Simulation summary

## BiTeSe (space group C2/m, No. 12), at 300 kelvin
r²SCAN+rVV10 results
phonon frequency below which 50% of the heat is carried: 25 cm⁻¹
phonon frequency below which 90% of the heat is carried: 61 cm⁻¹